Calculated properties

Within r2SCAN+rVV10, Cu(N2)(PF6) [P2_13] is found to have a crystallographic density D_x of 2.53 g/cm3, a signed distance to the hull of all other phases (positive above) of 26 meV atom⁻¹ and an atomization energy per atom of 4.22 eV per atom.
Nb5Ga2C4 [P6_3/mmc] was studied in PBEsol, where its crystallographic density D_x equals 7.53 g/cm3, its signed distance to the hull of all other phases (positive above) equals 12 meV atom⁻¹ and its DOS(E_F) equals 0.45 per eV per atom.
Within r2SCAN, CsSrRu4As4 [P4/nmm] is found to have a crystallographic density D_x of 6.90 g/cm3, a signed distance to the hull of all other phases (positive above) of 5 meV atom⁻¹, an atomization energy per atom of 4.55 eV per atom and a DOS(E_F) of 0.44 per eV per atom.
SiC [Pnma] was studied in r2SCAN, where its crystallographic density D_x equals 3.20 g/cm3, its signed distance to the hull of all other phases (positive above) equals 28 meV atom⁻¹ and its atomization energy per atom equals 6.41 eV per atom. As measured, SiC (4H, P63mc) has a density of 3.211 g/cm³. As measured, SiC (phase not stated) has a cohesive energy of 6.15 eV per atom.
Within r2SCAN, MgZn2BeS4 [Pc] is found to have a crystallographic density D_x of 3.21 g/cm3, a signed distance to the hull of all other phases (positive above) of 32 meV atom⁻¹ and an atomization energy per atom of 3.72 eV per atom.
Within r2SCAN, ErCu4Au [F-43m] is found to have a crystallographic density D_x of 11.87 g/cm3 and a DOS(E_F) of 0.535 per eV per atom.
CuNi3As8O16 [C222] was studied in r2SCAN, where its crystallographic density D_x equals 4.69 g/cm3, its signed distance to the hull of all other phases (positive above) equals 6 meV atom⁻¹ and its atomization energy per atom equals 4.31 eV per atom.
Within r2SCAN, TaV2Si [P4_2/mmc] is found to have a crystallographic density D_x of 9.06 g/cm3, a signed distance to the hull of all other phases (positive above) of 173 meV atom⁻¹, an atomization energy per atom of 5.86 eV per atom and a DOS(E_F) of 1.10 per eV per atom.
Within r2SCAN, Fe4Co3Pt [R-3m] is found to have a crystallographic density D_x of 10.13 g/cm3, a signed distance to the hull of all other phases (positive above) of 55 meV atom⁻¹, an atomization energy per atom of 5.01 eV per atom and a DOS(E_F) of 0.80 per eV per atom.
Within r2SCAN, Zr5Bi3O [P63/mcm] is found to have a crystallographic density D_x of 9.73 g/cm3, an atomization energy per atom of 5.13 eV per atom and a DOS(E_F) of 0.398 per eV per atom.
Ag18AuHg3In6 [C2/m] was studied in r2SCAN, where its crystallographic density D_x equals 10.79 g/cm3, its signed distance to the hull of all other phases (positive above) equals 37 meV atom⁻¹, its atomization energy per atom equals 2.56 eV per atom and its DOS(E_F) equals 0.30 per eV per atom.
W4Si8N16F [P6_3mc] was studied in r2SCAN, where its crystallographic density D_x equals 5.84 g/cm3, its atomization energy per atom equals 6.22 eV per atom and its DOS(E_F) equals 0.047 per eV per atom.
Within r2SCAN+rVV10, Ca10V6O25 [P-6] is found to have a crystallographic density D_x of 3.19 g/cm3, a signed distance to the hull of all other phases (positive above) of 1 meV atom⁻¹ and an atomization energy per atom of 6.13 eV per atom.
Within r2SCAN+U, LiMnP3O9 [P2_12_12_1] is found to have a crystallographic density D_x of 3.09 g/cm3 and a signed distance to the hull of all other phases (positive above) of -9 meV atom⁻¹.
Hf10Ge4Si8SbTe [Pmm2] was studied in r2SCAN, where its crystallographic density D_x equals 9.85 g/cm3, its signed distance to the hull of all other phases (positive above) equals 30 meV atom⁻¹, its atomization energy per atom equals 5.76 eV per atom and its DOS(E_F) equals 0.32 per eV per atom.
Within r2SCAN, MnPd4In [Cmcm] is found to have a crystallographic density D_x of 10.52 g/cm3, a signed distance to the hull of all other phases (positive above) of 25 meV atom⁻¹, an atomization energy per atom of 4.17 eV per atom and a DOS(E_F) of 0.36 per eV per atom.